1. titanium tantalum nitride (TiTaN2) in #141, O trapped at a vacancy of Ta, O next to 1 Ti and 2 Ta and 3 N, one Ti atom moved from its own site to a site of Ta: r²SCAN+rVV10 on rescaled r²SCAN geometries (remark: not checked against measurements; the real crystal is probably full of vacancies, unlike this ideal one; the lone vacancy reconstructs, with one Ti atom moved from its own site to a site of Ta) binding energy of interstitial O to the vacancy (positive if they attract, without zero-point energy) 0.89 eV, binding energy of interstitial O to the vacancy (positive if they attract, with zero-point energy from r2SCAN) 0.90 eV
2. HfB2 in P6/mmm, O trapped at a vacancy of B, O next to 1 B: DFT-r2SCAN (remark: not checked against measurements) binding energy of interstitial O to the vacancy (positive if they attract, without zero-point energy) 2.92 eV, binding energy of interstitial O to the vacancy (positive if they attract, with zero-point energy) 2.96 eV
3. vanadium silicide (VSi2) in #180, O trapped at a vacancy of V, O next to 3 Si: r²SCAN+rVV10 on rescaled r²SCAN geometries (remark: not checked against measurements) binding energy of interstitial O to the vacancy (positive if they attract, without zero-point energy) 1.86 eV, binding energy of interstitial O to the vacancy (positive if they attract, with zero-point energy from r2SCAN) 1.88 eV